wurtzite ZnO (P63mc), interstitial Cl, with the pure elements as reservoirs; r²SCAN with HSE06 band edges (remark: a lower state may be missing; not checked against measurements); formation energy with Fermi level in mid gap 2.85 eV; most stable charge with Fermi level in mid gap 1 e
cubic strontium titanium trioxide, tantalum on the strontium site, chemical potentials referenced to the elemental phases; r²SCAN with HSE06 band edges (remark: not checked against measurements); formation energy with Fermi level in mid gap -0.53 eV; most stable charge with Fermi level in mid gap 3 e
anatase TiO2 (I41/amd), Nb on Ti's site, with the pure elements as reservoirs; rev-vdW-DF2 with HSE06 band edges (remark: not checked against measurements); formation energy with Fermi level in mid gap -0.11 eV; most stable charge with Fermi level in mid gap 1 e
lead zirconate titanate 50/50 (R3m, no. 160), interstitial chromium, chemical potentials referenced to the elemental phases; r²SCAN with HSE06 band edges (remark: a lower state may be missing; not checked against measurements); formation energy with Fermi level in mid gap -0.38 eV; most stable charge with Fermi level in mid gap 3 e
zinc-blende indium monoantimonide, interstitial chlorine, chemical potentials referenced to the elemental phases; hybrid DFT (HSE06) (remark: an unsure finite-size correction; a lower state may be missing; not checked against measurements); formation energy with Fermi level in mid gap 0.33 eV; most stable charge with Fermi level in mid gap 1 e; formation energy with Fermi level at valence band top (charge +1) 0.15 eV
4H-carborundum, interstitial tantalum, chemical potentials referenced to the elemental phases; hybrid DFT (HSE06) (remark: a lower state may be missing; a hybrid suits this metal reservoir poorly; not checked against measurements); formation energy with Fermi level in mid gap 9.52 eV; most stable charge with Fermi level in mid gap 2 e; formation energy with Fermi level at valence band top (charge +4) 5.01 eV; formation energy with Fermi level at valence band top (charge +3) 5.28 eV; formation energy with Fermi level at valence band top (charge +2) 6.38 eV; formation energy with Fermi level at valence band top (charge +1) 8.05 eV
alpha-GeSe (Pnma), Mg on Ge's site, with the pure elements as reservoirs; hybrid DFT (HSE06) (remark: not checked against measurements); formation energy with Fermi level in mid gap -1.57 eV; most stable charge with Fermi level in mid gap 0.00 e; formation energy with Fermi level at valence band top (charge 0) -1.57 eV
ScAl7N8 (Cm), Ta on Sc's site, an ordered alloy, with the pure elements as reservoirs; hybrid DFT (HSE06) (remark: a hybrid suits this metal reservoir poorly; not checked against measurements); formation energy with Fermi level in mid gap 1.91 eV; most stable charge with Fermi level in mid gap 2 e; formation energy with Fermi level at valence band top (charge +2) -3.47 eV; formation energy with Fermi level at valence band top (charge +1) 0.19 eV; formation energy with Fermi level at valence band top (charge 0) 4.46 eV; formation energy with Fermi level at valence band top (charge -1) 9.61 eV
zinc-blende boron monophosphide, interstitial cobalt, chemical potentials referenced to the elemental phases; r²SCAN with HSE06 band edges (remark: a lower state may be missing; not checked against measurements); formation energy with Fermi level in mid gap 3.29 eV; most stable charge with Fermi level in mid gap 0.00 e
cubic yttrium sesquioxide, interstitial silicon, chemical potentials referenced to the elemental phases; hybrid DFT (HSE06) (remark: a lower state may be missing; not checked against measurements); formation energy with Fermi level in mid gap 0.31 eV; most stable charge with Fermi level in mid gap 4 e; formation energy with Fermi level at valence band top (charge +4) -10.99 eV; formation energy with Fermi level at valence band top (charge +2) -3.86 eV; formation energy with Fermi level at valence band top (charge 0) 4.56 eV; formation energy with Fermi level at valence band top (charge -2) 14.31 eV
ZB indium monoarsenide, selenium on the arsenic site, chemical potentials referenced to the elemental phases; hybrid DFT (HSE06) (remark: not checked against measurements); formation energy with Fermi level in mid gap -0.91 eV; most stable charge with Fermi level in mid gap 1 e; formation energy with Fermi level at valence band top (charge +1) -1.13 eV
CuAu-I GaAlAs<sub>2</sub>, titanium on the aluminum site, atomically ordered alloy, each species in equilibrium with its pure elemental phase; hybrid DFT (HSE06) (remark: a hybrid suits this metal reservoir poorly; not checked against measurements); formation energy with Fermi level in mid gap 0.64 eV; most stable charge with Fermi level in mid gap 0.00 e; formation energy with Fermi level at valence band top (charge +1) 0.16 eV; formation energy with Fermi level at valence band top (charge 0) 0.64 eV; formation energy with Fermi level at valence band top (charge -1) 2.09 eV
2H-MoS2 (P63/mmc), interstitial Cl, with the pure elements as reservoirs; hybrid DFT (HSE06) (remark: a lower state may be missing; not checked against measurements); formation energy with Fermi level in mid gap 2.83 eV; most stable charge with Fermi level in mid gap -1 e; formation energy with Fermi level at valence band top (charge +1) 2.56 eV; formation energy with Fermi level at valence band top (charge -1) 3.55 eV
bixbyite dysprosium sesquioxide, magnesium on the dysprosium site, at the 8a Wyckoff position, CN = 6 (O), d<sub>avg</sub> = 2.28 Å, Δμ<sub>i</sub> = 0 for all exchanged species, referenced to the pure elements; rev-vdW-DF2 with HSE06 band edges (remark: the guest's 4f shell is frozen; not checked against measurements); formation energy with Fermi level in mid gap 3.35 eV; most stable charge with Fermi level in mid gap -1 e
wurtzite CdSe (P63mc), Ge on Se's site, with the pure elements as reservoirs; hybrid DFT (HSE06) (remark: not checked against measurements); formation energy with Fermi level in mid gap 3.78 eV; most stable charge with Fermi level in mid gap 2 e; formation energy with Fermi level at valence band top (charge +4) 1.55 eV; formation energy with Fermi level at valence band top (charge +2) 2.19 eV; formation energy with Fermi level at valence band top (charge 0) 3.95 eV; formation energy with Fermi level at valence band top (charge -1) 5.21 eV
zinc-blende GeSi (F-43m, no. 216), aluminum on the silicon site, chemical potentials referenced to the elemental phases; r²SCAN with HSE06 band edges (remark: not checked against measurements); formation energy with Fermi level in mid gap 0.15 eV; most stable charge with Fermi level in mid gap -1 e
α-trisilicon tetranitride, aluminum on the silicon site, substitutional on Wyckoff site 6c, surrounded by 4 nitrogen atoms at a mean 1.73 Å, atoms taken from and returned to the pure elements; rev-vdW-DF2 with HSE06 band edges (remark: not checked against measurements); formation energy with Fermi level in mid gap -0.55 eV; most stable charge with Fermi level in mid gap -1 e
polar orthorhombic hafnium(IV) oxide (Pca2<sub>1</sub>, no. 29), beryllium on the hafnium site, chemical potentials referenced to the elemental phases; rev-vdW-DF2 with HSE06 band edges (remark: not checked against measurements); formation energy with Fermi level in mid gap 4.91 eV; most stable charge with Fermi level in mid gap -2 e
paratellurite (tellurium(IV) oxide), yttrium on the tellurium site, chemical potentials referenced to the elemental phases; hybrid DFT (HSE06) (remark: a hybrid suits this metal reservoir poorly; not checked against measurements); formation energy with Fermi level in mid gap -7.05 eV; most stable charge with Fermi level in mid gap -1 e; formation energy with Fermi level at valence band top (charge -1) -4.95 eV
cubic scandium sesquioxide (Ia-3, no. 206), boron on the scandium site, Wyckoff position 24d, 6 O neighbors, mean distance 2.12 Å, chemical potentials referenced to the elemental phases (Δμ<sub>i</sub> = 0); r²SCAN with HSE06 band edges (remark: not checked against measurements); formation energy with Fermi level in mid gap 5.20 eV; most stable charge with Fermi level in mid gap 0.00 e
sinoite (disilicon dinitride oxide), interstitial gold, chemical potentials referenced to the elemental phases; rev-vdW-DF2 with HSE06 band edges (remark: a lower state may be missing; not checked against measurements); formation energy with Fermi level in mid gap 3.93 eV; most stable charge with Fermi level in mid gap 1 e
alpha-diarsenic triselenide, phosphorus on the arsenic site, 3-fold Se-coordinated 4e site, d<sub>avg</sub> = 2.42 Å, each μ fixed at its elemental-phase value; r²SCAN+rVV10 with HSE06 band edges (remark: not checked against measurements); formation energy with Fermi level in mid gap 0.18 eV; most stable charge with Fermi level in mid gap 0.00 e
rock-salt magnesium monoxide, rhodium on the magnesium site, chemical potentials referenced to the elemental phases; rev-vdW-DF2 with HSE06 band edges (remark: not checked against measurements); formation energy with Fermi level in mid gap 5.39 eV; most stable charge with Fermi level in mid gap 1 e
tetragonal zirconium(IV) oxide, interstitial magnesium, chemical potentials referenced to the elemental phases; r²SCAN with HSE06 band edges (remark: a lower state may be missing; not checked against measurements); formation energy with Fermi level in mid gap -0.49 eV; most stable charge with Fermi level in mid gap 2 e